Computed values

thermal ALD growth of iridium on Ir(111) using Ir(acac)(CO)2–O2–H2 cycles, doses: 10 Pa for 2 s then 100 Pa for 10 s then 100 Pa for 10 s, with 5 s purges, acac: acetylacetonate by a mean-field microkinetic model on rev-vdW-DF2 (worse than guessing on published processes) (remark: this model missed its lab check; the model has no sink for the precursor's carbon, so any that stays limits growth; self-limited growth) -> net Ir deposition per ALD cycle at 200 °C 2.2 atoms/nm², net Ir deposition per ALD cycle at 300 °C 3.7 atoms/nm²
thermally activated ALD of IrSi using Ir(CH2CHCH2)3/SiHCl3/H2 cycles on IrSi(011) terminated by silicon (cell edges b < a < c), doses: 10 Pa for 2 s then 100 Pa for 10 s then 100 Pa for 10 s, with 5 s purges by a mean-field microkinetic model on RPBE//rev-vdW-DF2 (worse than guessing on published processes) (remark: this model missed its lab check; growth from the precursor alone may be false; the model has no sink for the precursor's carbon, so any that stays limits growth; no growth of IrSi; that may be false, as this functional puts deposition too far uphill; not yet steady) -> net Ir deposition per ALD cycle at 300 °C 0.00 atoms/nm², net Si deposition per ALD cycle at 300 °C 0.0083 atoms/nm², net Ir deposition per ALD cycle at 400 °C 0.00 atoms/nm², net Si deposition per ALD cycle at 400 °C 0.014 atoms/nm²